DFT results

Task: estimate the LDA result for dry ice (CO<sub>2</sub>) (pressure: 0.5 GPa) (remark: doubtful).
Answer: directional harmonic mean hole mass ⟨1/m<sub>h</sub>*⟩⁻¹ 4.849 m_e

Task: estimate the rVV10 result for C<sub>10</sub>H<sub>8</sub>As<sub>3</sub>O<sub>6</sub>V (C2, monoclinic) (remark: doubtful).
Answer: directional harmonic mean hole mass ⟨1/m<sub>h</sub>*⟩⁻¹ 4.238 m_e

Task: estimate the MS0 result for beta-Ge<sub>3</sub>N<sub>4</sub> (P6<sub>3</sub>/m, hexagonal) (remark: doubtful).
Answer: directional harmonic mean hole mass ⟨1/m<sub>h</sub>*⟩⁻¹ 5.429 m_e

Task: estimate the r2SCAN result for Na<sub>2</sub>CN<sub>2</sub> (C2/m, monoclinic) (+2% (001) biaxial strain, out-of-plane dimension fixed).
Answer: directional harmonic mean hole mass ⟨1/m<sub>h</sub>*⟩⁻¹ 2.653 m_e, E<sub>strain</sub> 3.560 meV atom⁻¹ and direction-averaged in-plane stress σ<sub>ip</sub> (positive for tension) 2.166 GPa

Q: What does r2SCAN give for ordered ZnP<sub>0.5</sub>As<sub>1.5</sub> (Cmc2<sub>1</sub>, orthorhombic)?
A: The directional harmonic mean hole mass ⟨1/m<sub>h</sub>*⟩⁻¹ is 0.143 m_e.

Task: estimate the r2SCAN result for ordered Ge<sub>0.9</sub>Si<sub>0.1</sub> (I-4, tetragonal).
Answer: directional harmonic mean hole mass ⟨1/m<sub>h</sub>*⟩⁻¹ 0.074 m_e

Task: estimate the r²SCAN+rVV10+SOC result for C<sub>18</sub>H<sub>14</sub>O<sub>2</sub>Se<sub>2</sub> (P-1, triclinic) ((010) biaxial strain, ε = +0.75%) (remark: doubtful).
Answer: directional harmonic mean hole mass ⟨1/m<sub>h</sub>*⟩⁻¹ 1.543 m_e

Q: What does PBEsol give for Na<sub>3</sub>Ba<sub>3</sub>As<sub>2</sub>Bi (P-62m, hexagonal) (pressure: 3 GPa)?
A: The directional harmonic mean hole mass ⟨1/m<sub>h</sub>*⟩⁻¹ is 0.229 m_e.

Q: What does GLLB-SC give for RuAsSe (P2<sub>1</sub>, monoclinic)?
A: The directional harmonic mean hole mass ⟨1/m<sub>h</sub>*⟩⁻¹ is 0.869 m_e.

Task: estimate the rVV10 result for C<sub>12</sub>H<sub>8</sub>O<sub>4</sub>S<sub>4</sub> (C222<sub>1</sub>, orthorhombic) ((001) biaxial strain, ε = +1.2%) (remark: doubtful).
Answer: directional harmonic mean hole mass ⟨1/m<sub>h</sub>*⟩⁻¹ 8.134 m_e

Q: What does r2SCAN give for orthorhombic BaTiO<sub>3</sub> (sheared by +3% between the [010] and [100] axes) (remark: doubtful)?
A: The directional harmonic mean hole mass ⟨1/m<sub>h</sub>*⟩⁻¹ is 1.278 m_e.

Q: What does r2SCAN give for Ca<sub>2</sub>MnO<sub>3</sub> (Immm, orthorhombic) (+3.6% axial strain along [010] at fixed cross-section) (remark: doubtful)?
A: The directional harmonic mean hole mass ⟨1/m<sub>h</sub>*⟩⁻¹ is 5.189 m_e.

Q: What does TASK give for LiAgIn<sub>2</sub>Se<sub>4</sub> (I-4, tetragonal)?
A: The directional harmonic mean hole mass ⟨1/m<sub>h</sub>*⟩⁻¹ is 0.663 m_e.

Task: estimate the r2SCAN result for Cd4STe3 (P-43m).
Answer: directional harmonic mean hole mass ⟨1/m<sub>h</sub>*⟩⁻¹ 0.224 m_e

Q: What does HLE16 give for Ge<sub>2</sub>ZnO<sub>3</sub> (P2<sub>1</sub>/m, monoclinic) (fixed Sn<sub>2</sub>ZnO<sub>3</sub> cell)?
A: The directional harmonic mean hole mass ⟨1/m<sub>h</sub>*⟩⁻¹ is 3.702 m_e.

Task: estimate the r²SCAN+rVV10 result for C6H14F2N2O10Sn2 (P-1) (at 3 GPa).
Answer: directional harmonic mean hole mass ⟨1/m<sub>h</sub>*⟩⁻¹ 1.939 m_e

Task: estimate the AM05 result for Ba<sub>2</sub>CN<sub>2</sub>H<sub>2</sub> (P-3m1, trigonal).
Answer: directional harmonic mean hole mass ⟨1/m<sub>h</sub>*⟩⁻¹ 1.244 m_e, polycrystalline shear modulus in the Voigt-Reuss-Hill approximation 8.57 GPa, Young's modulus (Voigt–Reuss–Hill average) 24.02 GPa, second-order elastic constant C<sub>11</sub> 65.47 GPa and second-order elastic constant C<sub>12</sub> 26.78 GPa

Q: What does r²SCAN+D3(BJ) give for CS2 (P42/mnm) (remark: doubtful)?
A: The directional harmonic mean hole mass ⟨1/m<sub>h</sub>*⟩⁻¹ is 0.982 m_e.

Task: estimate the r2SCAN result for Ca5MgTe5S (Cm) (+1.5% biaxial strain in the (100) plane, other dimensions held).
Answer: directional harmonic mean hole mass ⟨1/m<sub>h</sub>*⟩⁻¹ 0.438 m_e, E<sub>strain</sub> 3.820 meV atom⁻¹ and direction-averaged in-plane stress σ<sub>ip</sub> (positive for tension) 1.378 GPa

Q: What does HSE06 give for MgSiN2 (Cm) (on the lattice of MgGeN2) (remark: doubtful)?
A: The directional harmonic mean hole mass ⟨1/m<sub>h</sub>*⟩⁻¹ is 1.383 m_e.

Q: What does PBEsol give for Bi<sub>2</sub>TeO<sub>6</sub> (Cmce, orthorhombic) (pressure: 3 GPa)?
A: The directional harmonic mean hole mass ⟨1/m<sub>h</sub>*⟩⁻¹ is 3.380 m_e and the median photon energy of the optical transitions is 6.570 eV.

Task: estimate the vdW-DF2 result for TiWO<sub>5</sub> (Pmc2<sub>1</sub>, orthorhombic) (uniaxial [100] strain of +1.5%) (remark: doubtful).
Answer: directional harmonic mean hole mass ⟨1/m<sub>h</sub>*⟩⁻¹ 4.535 m_e

Q: What does PBEsol give for Sc<sub>2</sub>S<sub>3</sub> (Fddd, orthorhombic) (pressure: 0.5 GPa)?
A: The directional harmonic mean hole mass ⟨1/m<sub>h</sub>*⟩⁻¹ is 0.420 m_e.

Q: What does HISS give for rhombohedral BiFeO<sub>3</sub> (R3c, rhombohedral) ((11-20) biaxial strain, ε = +1%) (remark: doubtful)?
A: The directional harmonic mean hole mass ⟨1/m<sub>h</sub>*⟩⁻¹ is 1.983 m_e.